DFT (r2SCAN) predicts that interstitial H at the coincidence interface of B20 CoSi(001) with TiN(001) (one solute atom per 0.77 nm², matched at 4:9 surface cells, rotated by 0°, TiN strained by -2.4% and -2.4%) (remark: not checked against measurements; an idealized interface, with no sites tried inside the TiN; the host has moments that may be an artifact; the interface was relaxed in a higher electronic state) has an E_seg,min (bulk interstitial reference in CoSi, negative = bound) of -0.74 eV.